| compound | symmetry | case | functional | remark | density of states within about 0.4 eV of the Fermi level [states/eV per atom] |
|---|---|---|---|---|---|
| monoclinic Co₃Al₈ intermetallic | C2/m | - | DFT-PBE | - | 0.416 |
| monoclinic C₃Ge₂Si₅ | Cm | - | GFN1-xTB (tight binding) | - | 0.112 |
| orthorhombic platinum monosilicide | Pnma | - | DFT (LDA) | - | 0.242 |
| cubic Li₂NaHg intermetallic | Fm3̄m | - | RPBE | - | 0.431 |
| TaNbC | P2/m | neutral Nb vacancy, 24-atom cell | DFT (LDA) | - | 0.509 |
| cubic Li₃Zn intermetallic | Fm3̄m | zinc-site arsenic, site fraction 1/8 | DFT-PBEsol | - | 0.384 |
| Pt2Ru3 | I4/mmm | under -0.8% of biaxial strain in the (001) plane | DFT-PBEsol | - | 1.083 |
| C15 NbCr2 | Fd-3m | Ta substituting for Nb, 12.5% Ta | DFT-PBE | doubtful | 0.999 |